Ti₂Mo₂C₃ [C2/m], +1.5% isotropic strain within the (001) plane by DFT (r2SCAN) => density of states within about 0.2 eV of the Fermi level 0.384 states/eV per atom, energy relative to the unstrained cell 7.630 meV/atom, mean in-plane stress, positive in tension 6.865 GPa
NbGa [Cmcm] by BEEF-vdW => density of states within about 0.2 eV of the Fermi level 0.278 states/eV per atom, mean Fermi velocity 4.289 10⁵ m/s